Computed values

r2SCAN ΔSCF on r2SCAN+rVV10 geometries predicts that a C atom (bonded to 3 H and N; one of 3 alike) of intact adsorbed AlH3(NMe3) on (0001) surface of ruthenium with every fcc hollow occupied by one hydrogen atom (coverage 0.99 per nm²) (remark: not checked against measurements; the hole is probably overscreened in this small cell; a charge-transfer final state, so the main line may lie higher) has a core-level C 1s binding-energy shift (relative to C bonded to 3 H and N in gaseous AlH3(NMe3), after adding the adsorbate-free surface's work function) of -0.06 eV and a final-state (screening) part of the C 1s shift (relative to C bonded to 3 H and N in gaseous AlH3(NMe3), after adding the adsorbate-free surface's work function) of -1.29 eV.